At the DD-r²SCAN level, Rh on In's site in bixbyite In2O3 (Ia-3) (on the In site with 6 O neighbours at a mean 2.18 Å, net spin 1 μB at charge +1 and 0 μB at charge 0) shows a generalised configuration coordinate offset ΔQ between the +1 and 0 charge states of 1.33 amu^½ Å and a largest atom displacement on changing charge state, +1/0 of 0.09 Å.

At the r2SCAN level, a H–Ta defect pair (H_i–Ta_Hf) in monoclinic hafnia (P21/c) (net spin 0 μB at charge 0 and 1 μB at charge -1) (remark: from an extrapolated curve; such barriers missed their lab check, and real ones can be far lower) shows a classical activation energy for electron capture at charge 0, from the CC diagram of 0.05 eV and a Marcus barrier for conduction-band electron capture by the 0 charge state of 0.06 eV.

According to r²SCAN + one-dimensional multiphonon theory with HSE06 coupling, a vacancy–Hf defect pair (V_Ga–Hf_Ga) in beta-gallium(III) oxide (on the Ga site with 4 O neighbours at a mean 1.84 Å and the Ga site with 4 O neighbours at a mean 1.84 Å, net spin 1 μB at charge -1 and 0 μB at charge -2, in a metastable form at charge -2) (remark: it has rearranged away from the named sites; one charge is never the lowest (negative U); the carrier moves to other atoms on the way, and a lower barrier may exist; the host also self-traps holes; other routes probably dominate; such values missed their lab check badly, and real capture can be far faster) has a hole-capture cross section of the -2 charge state at 300 K, direct multiphonon process of 5.4e-15 cm².

At the r²SCAN on HSE06 geometries level, Mn at the Mg position (Mn_Mg) in magnesium oxide (Fm-3m) (charge 0, spin 5/2, about Oh symmetry, nucleus: Mn with 6 O at 2.16 Å, part of the defect and with the most spin) (remark: transition-metal guests' couplings missed their lab check; the orbital term is left out, and may be large) shows a ⁵⁵Mn Fermi contact parameter of -127 MHz and a ⁵⁵Mn dipolar HFC constant (A∥ − A_iso)/2 of 0.00 MHz.